* LaBiAl₂O₆ (Imm2, orthorhombic), +3% strain along the [100] axis, no transverse cell relaxation: DFT (r2SCAN) energy relative to the unstrained cell 10.23 meV/atom, uniaxial stress, positive in tension 9.626 GPa
* cubic TiS2 (Fd-3m), -2.25% biaxial strain in the (110) plane: PBEsol0 energy relative to the unstrained cell 8.640 meV/atom, mean in-plane stress, positive in tension -3.223 GPa